Simulation summary

Within HSE, C_i diffusion in hafnium silicate (HfSiO4) (I41/amd, #141) (path: the lowest for long-range travel along one line, charge +4) (remark: not checked against measurements) is found to have a migration barrier of 2.07 eV.
Yttrium diffusing by the vacancy mechanism in zirconium disilicide (ZrSi2) (Cmcm, #63) (on Zr's site, paired with a Zr vacancy, axes c < a < b) was studied in optB86b-vdW on r²SCAN geometries (remark: not checked against measurements; activation energies built on it missed their lab check), where its migration barrier (within the (010) plane) equals 5.15 eV, its upper bound on the migration barrier (in all three dimensions) equals 5.65 eV and its top of the highest hop in which the guest moves (above the lowest guest-vacancy pair) equals 5.15 eV.
Within r²SCAN, Pt migration by the vacancy mechanism in W2C (P-31m) (on W's site, paired with a vacancy of W) (remark: not checked against measurements; activation energies built on it missed their lab check) is found to have a migration barrier (in all three dimensions) of 2.89 eV.
Within GGA-PBEsol, in-plane migration of the substitutional Cl plus Al-site vacancy pair along the Σ3 (111)[1-10] symmetric tilt boundary of RhAl with the CsCl structure (remark: not checked against measurements) is found to have a migration barrier (along [1-10]) of 1.82 eV, a migration barrier (along [11-2]) of 1.82 eV, a migration barrier in the easiest direction minus the bulk's of -0.33 eV and a migration barrier in the easiest direction minus the bulk's, plus the segregation energy of -2.08 eV.
Within r²SCAN, indium diffusing by the vacancy mechanism in vanadium aluminum carbide (V2AlC) (P63/mmc, #194) (substituting for Al, as a complex with a vacant Al site) (remark: not checked against measurements; activation energies built on it missed their lab check) is found to have a migration barrier (within the (001) plane) of 0.83 eV and a top of the highest hop in which the guest moves (above the lowest guest-vacancy pair) of 0.64 eV.
diffusion of the Cu self-interstitial in bulk θ-CuAl2 was studied in GGA-PBEsol (remark: the same calculation in r2SCAN missed its lab check), where its migration barrier equals 0.68 eV.
Within optB86b-vdW on r²SCAN geometries, Sb_i diffusion in niobium carbide (NbC) (Fm-3m, #225) (remark: not checked against measurements; a lower path may be missing) is found to have a migration barrier (in all three dimensions) of 4.34 eV, a solution energy at the highest saddle (against bulk Sb) of 15.55 eV and a migration barrier as a true interstitial, never resting on a host atom's site of 1.41 eV.
Within r²SCAN, diffusion of the pair of substitutional S and a vacancy on Si sites along the (101) twin boundary in C54 TiSi2 (with a the shortest axis and c the longest) (remark: not checked against measurements) is found to have a migration barrier (along [010]) of 2.26 eV, a migration barrier (along [-101]) of 2.22 eV, a migration barrier in the easiest direction minus the bulk's of 1.33 eV and a migration barrier in the easiest direction minus the bulk's, plus the segregation energy of 0.04 eV.
Sb_i diffusion in TiTaN2 (I41/amd, #141) (alloy with ordered site occupancies) was studied in PBEsol on r²SCAN geometries (remark: not checked against measurements), where its migration barrier (along [100]) equals 2.37 eV, its migration barrier (in all three dimensions) equals 2.37 eV, its solution energy at the highest saddle (against bulk Sb) equals 15.25 eV, its energy of the true interstitial above the lowest form, where it takes a host atom's site equals 1.65 eV and its migration barrier as a true interstitial, never resting on a host atom's site equals 1.47 eV.
Au migration by the interstitial mechanism in ZrC (Fm-3m) was studied in RPBE on r²SCAN geometries (remark: not checked against measurements), where its migration barrier (in all three dimensions) equals 3.18 eV, its solution energy at the highest saddle (against bulk Au) equals 9.58 eV, its energy of the true interstitial above the lowest form, where it takes a host atom's site equals 2.59 eV and its migration barrier as a true interstitial, never resting on a host atom's site equals 0.59 eV.
Within PBEsol on r²SCAN geometries, zinc diffusing by the vacancy mechanism in titanium silicon carbide (Ti3SiC2) (P63/mmc, #194) (substituting for Si, as a complex with a vacant Si site) (remark: not checked against measurements; activation energies built on it missed their lab check) is found to have a migration barrier (within the (001) plane) of 0.86 eV and a top of the highest hop in which the guest moves (above the lowest guest-vacancy pair) of 0.80 eV.
Within r²SCAN, Br migration by the interstitial mechanism in rutile GeO2 (P42/mnm) (path: the lowest for long-range travel, charge -1) (remark: not checked against measurements) is found to have a migration barrier of 1.08 eV.